DFT results

* Zr3Pt4Sb4 [I-42m], neutral Zr vacancy (site 1 of 2), 33-atom cell, from the pure elements: rev-vdW-DF2 (remark: doubtful: it includes the strain energy of another functional's geometry) defect formation enthalpy ΔHf 4.57 eV
* Sn4Ge11Si [#156], neutral germanium monovacancy (site 1 of 11), pure-element reservoirs, 48-atom supercell: r2SCAN meta-GGA defect formation enthalpy ΔHf 2.77 eV
* CrRu5Si4 [P4/mmm], neutral Cr vacancy, 40-atom cell, from the pure elements: DFT (PBEsol) (remark: not the ground state) defect formation enthalpy ΔHf 1.07 eV
* CsRbLa2O4 [P-6m2], neutral Rb-on-Cs antisite, 32-atom cell, from the pure elements: PBEsol+D3 (remark: doubtful: it includes the strain energy of another functional's geometry) defect formation enthalpy ΔHf 0.05 eV
* Pt5S3Se6Te [P3m1], neutral S interstitial, 45-atom cell, from the pure elements: PET-OMAD-S (machine-learned potential) (remark: doubtful: it includes the strain energy of another functional's geometry) defect formation enthalpy ΔHf 0.42 eV
* Nb3Ta5C2N2 [#156], neutral tantalum monovacancy (site 3 of 5), pure-element reservoirs, 48-atom supercell: rMS-RPBEl (remark: doubtful: it includes the strain energy of another functional's geometry) defect formation enthalpy ΔHf 2.83 eV
* SnPt4La2Si3 [#115], neutral silicon monovacancy (5-fold site), pure-element reservoirs, 30-atom supercell: DFT (PBEsol) defect formation enthalpy ΔHf 2.94 eV
* PdPt6CaSr2B2 [#2], neutral platinum antisite on the boron site, pure-element reservoirs, 36-atom supercell: DFT (PBEsol) defect formation enthalpy ΔHf 4.11 eV